Calculated properties

1. aqueous conversion of [Fe(C6H19N4)(OH)(H2O)2]³⁺ (distorted octahedral, sextet, ligand bound by 3 amine N, protonated at amine N) to [Fe(C6H19N4)(OH)(H2O)2]³⁺ (octahedral, doublet, ligand bound by 3 amine N, protonated at amine N), ligand, in any protonation state: triethylenetetramine: ωB97M-V/SMD//B3LYP-D4 with no outer waters (remark: not checked against measurements) ΔG⦵ at 25 °C 32.4 kJ mol⁻¹